clean (2×2)-reconstructed AlN(0001) with aluminum adatoms, reaction AlCl3(g) → AlCl2* + Cl* (dissociative adsorption; AlCl2 goes to the Al adatom and Cl to the Al rest atom) at an adatom and the nearest rest atom (bare Al and bare Al), 1.00 nm² cell / r2SCAN+rVV10 (remark: this method missed its lab check on barriers; a barrierless path may exist; a lower path may exist; one fragment hasn't reached its own site; the saddle may be that of another motion) / activation barrier (from the adsorbed state): 0.75 eV / transition-state energy (relative to the separated reactants): -2.50 eV
vapor-phase ligand metathesis of Sc(C2H5)Br2 with Zn(C2H5)2 giving Sc(C2H5)2Br and Zn(C2H5)Br / collision-limit rate theory on r2SCAN-D4//ωB97X-D3(BJ) (remark: not checked against measurements; no saddle was found, and the real rate may be far lower) / log10 of an upper bound on the rate constant in cm³ molecule⁻¹ s⁻¹ (100 °C, high-pressure limit): -16.7 / log10 of an upper bound on the rate constant in cm³ molecule⁻¹ s⁻¹ (200 °C, high-pressure limit): -15.2 / log10 of an upper bound on the rate constant in cm³ molecule⁻¹ s⁻¹ (300 °C, high-pressure limit): -14.2 / log10 of an upper bound on the rate constant in cm³ molecule⁻¹ s⁻¹ (400 °C, high-pressure limit): -13.5
4H-silicon carbide, C_Si–C_i pair, 4H polytype, charge +1, spin 1/2, on the quasi-cubic site of Si, about Cs symmetry, nucleus: C with 4 Si at 1.88 to 1.89 Å, 4.24 Å from the atom with the most spin, mean of 2 alike / r2SCAN on HSE06 geometries (remark: in a test radical the isotropic part was over 25% off the all-electron value) / isotropic ¹³C hyperfine coupling a: 11.8 MHz / axial ¹³C hyperfine coupling b (A∥ = a + 2b): 1.41 MHz
wurtzite Al0.86Sc0.14N(0001) thin-film capacitor with its top and bottom Ni(111) electrodes shorted together, 8 cation planes thick, ordered alloy with zigzag chains of the rarer cation, fcc Ni strained to fit the film, abrupt single-domain model / r2SCAN+rVV10 (remark: this method missed its lab check; includes any change in the interface's bonding) / change in the electron barrier on polarization switching (pointing away from the electrode minus toward it): -0.25 eV / effective screening length: -0.009 Å
the reaction IrCl(CO)3* → IrCl(CO)2* + CO* on Ir(111) precovered with 5.8 CO per nm², 1.03 nm² cell / harmonic transition-state theory on RPBE//rev-vdW-DF2 (remark: the layer rearranges into a higher form than its reference, and a lower one may exist; may be too fast, as any rise to the separated fragments isn't counted) / log10 of the forward rate constant in s⁻¹ (200 °C): 8.7 / log10 of the forward rate constant in s⁻¹ (300 °C): 9.4 / log10 of the forward rate constant in s⁻¹ (400 °C): 9.9 / log10 of the reaction probability per collision from the gas (300 °C, if the layer doesn't block it): -10.6
reaction Ru(CH2CHCHCH2)(PhEt)* + O* → Ru(CH2CHCHCH2)* + cyclo[C(CH2CH3)CH(O)CHCHCHCH]* on Ru(10-11), PhEt: ethylbenzene / harmonic transition-state theory on RPBE//rev-vdW-DF2 (remark: an adsorbate's ring lies on the surface, and has nearly left its metal; a lower path, on which other bonds change too, may exist; further bonds break past the saddle) / log10 of the forward rate constant in s⁻¹ (200 °C, per site at unit coverages): -17.2 / log10 of the forward rate constant in s⁻¹ (300 °C, per site at unit coverages): -11.7 / log10 of the forward rate constant in s⁻¹ (400 °C, per site at unit coverages): -7.8
a-SiO2 slab with a surface OH concentration of 4.1 per nm², reaction (O)2SiH(NMe2)* + H2O → (O)2SiH(OH)* + HNMe2 (co-reactant's ligand exchange; following O-H* + SiH(NMe2)3 → O-SiH(NMe2)2* + HNMe2 and then O-H* + O-SiH(NMe2)2* → (O)2SiH(NMe2)* + HNMe2; the grafted Si is bonded to two O of the surface), 1.45 nm² cell / transition-state theory on HSE06-D3(BJ)//r2SCAN+rVV10 with a CCSD(T) cluster correction (remark: r2SCAN+rVV10 missed its lab check on barriers; one patch of a glass that a learned potential made) / log10 of the rate constant of crossing the barrier in s⁻¹ (from the adsorbed state, 300 °C): 5.2 / log10 of the rate constant of crossing the barrier in s⁻¹ (from the adsorbed state, 400 °C): 6.2
nitrogen on the oxygen site with added hydrogen near the interface of a-Al2O3 on a-In3GaZn2O8, 0.1 Å into the amorphous In3GaZn2O8 from interface 1 / TASK (remark: one site in one model; a metastable level in HSE06; the glass itself may hold the carrier; includes a wider rearrangement of the stack; the same calculation in HSE06 missed its lab check) / transition level above valence band of amorphous In3GaZn2O8 (+2/+1): 1.46 eV
Si2Cl6 adsorbed on Si-terminated C54-TiSi2(111) precovered with 3.3 (Cp) per nm², 1.82 nm² cell / rev-vdW-DF2 (remark: this method missed its lab check on clean surfaces; the clean surface's cell may differ in width) / change in adsorption energy from the clean surface (positive if weaker): -0.07 eV
rock salt AlN with Ga on 12.5% of the cation sites and Gd on 12.5% of the cation sites, stress-free, one quasi-random Al36Ga6Gd6N48 cell / HSE06 on r2SCAN+rVV10 geometries (remark: this method missed its lab check; 4f levels left out) / calculated band gap (counting any defect levels): 3.58 eV
rutile SnO2 (P42/mnm), F on O's site next to Zn on Sn's site, in its lowest form at each charge / DD-r2SCAN (remark: not checked against measurements) / transition level above valence band (0/-1): 1.62 eV / pressure coefficient of the transition level's height above the valence band (0/-1): -3 meV/GPa / pressure coefficient of the transition level's depth below the conduction band (0/-1): 57 meV/GPa
adsorbate-free Mo(110), loss peak (mostly the rock of CH3 bonded to N) in the infrared difference spectrum (after less before, reacting groups only, field normal to the surface, 20 cm-1 line width) of the step NMe2* → NMe* + CH3* (earlier: NMe2 is adsorbed alone), 1.1 nm² cell / r2SCAN+rVV10 (remark: not checked against measurements; the product may have lower forms) / infrared intensity lost (per cell, as that of one line of the same height): 5.9 km/mol
alpha-germanium, Al_Ge–Bi_Ge pair, at the measured lattice, charge 0, C3v symmetry / HSE06 / mean distance from Al to 3 Ge neighbours (for the defect's Al, 64-site cell, one k-point): 2.414 Å
clean (010)-oriented β-Ga2O3 surface, etch step SOCl2(g) → Cl (on 2 Ga) + SOCl (on 1 Ga and 1 O) (SOCl2 breaking its S-Cl bond), 1.37 nm² cell / RPBE//r2SCAN+rVV10 (remark: not checked against measurements; the surface is metastable, as it has a lower form) / activation barrier (from the adsorbed state): 0.03 eV / transition-state energy (relative to the separated reactants): -0.07 eV / reverse barrier: 1.38 eV
zirconium disilicide (ZrSi2) (Cmcm), Cl on Si's site near Si on Zr's site / r2SCAN (remark: another form has nearly the same energy) / relaxation volume (216-site supercell): 11.4 Å³ / distance from the defect atom to the nearest Zr atom: 2.72 Å / Bader charge of the Cl defect atom: -0.74 e
Hf0.5Zr0.5O2:Cr (Pca2₁, 12.5% cation-site substitution, 3.12% of O sites vacant for charge balance), stress-free, one quasi-random Hf14Zr14Cr4O62 cell, uniform polarization reversal with oxygen crossing the cation planes, through Pbcm / r2SCAN+rVV10 (remark: not checked against measurements) / switching barrier: 179.8 meV per formula unit / energy of the reversed state relative to the start, with the dopants left in place: 21.5 meV per formula unit / spontaneous polarization (half the charge switched along c): 77.8 μC/cm²